First-principles data

formula	symmetry	system	functional	remark	result
Sn3SeS2	Pnma	temperature: 900, bands: hse06, carriers: electrons, doping: 19	strained cells' stresses (r2SCAN+rVV10)	-	longitudinal modulus, as AMSET was given it 59 GPa
calcite-type FeBO3	R-3c	temperature: 300	Boltzmann equation in the hybrid HSE06	without scattering by spins	mean lattice thermal conductivity in HSE06 at 300 K 14.6 W/(m K); lattice thermal conductivity in its worst direction at 300 K by the Boltzmann equation in HSE06 13.90 W/(m K); ratio of the best direction's lattice thermal conductivity to the worst's at 300 K by the Boltzmann equation in HSE06 1.08
Ti4MoN4	I4/m	-	DFT-r2SCAN	-	bulk modulus 274 GPa
orthorhombic Ba2SiO4	Pnma	temperature: 300	Boltzmann equation in PET-MAD, on a structure that the potential relaxed and DFT didn't	-	mean lattice thermal conductivity at 300 K by the Boltzmann equation in a learned potential 0.90 W/(m K); lattice thermal conductivity in its best direction at 300 K by the Boltzmann equation in a learned potential 1.09 W/(m K); lattice thermal conductivity in its worst direction at 300 K by the Boltzmann equation in a learned potential 0.63 W/(m K); ratio of the best direction's lattice thermal conductivity to the worst's at 300 K by the Boltzmann equation in a learned potential 1.73; mean lattice thermal conductivity with one isotope of each element at 300 K by the Boltzmann equation in a learned potential 0.90 W/(m K); mean width of the phonons, as a share of their frequency, at 300 K by the Boltzmann equation in a learned potential 5.98 %
(101) MnNiAs surface	Pnma	-	DFT-r2SCAN	-	surface energy 1.04 J/m2
(101) LaNiN surface	P42/mmc	spin-paired calculation	DFT-r2SCAN	-	work function 2.27 eV
K2BaZnI6	Cmc21	temperature: 300	Boltzmann equation in PET-MAD, on a structure that the potential relaxed and DFT didn't	-	mean width of the phonons, as a share of their frequency, at 300 K by the Boltzmann equation in a learned potential 6.53 %
C2O2F6	C2	-	DFT-HSE06	-	computed band gap 7.59 eV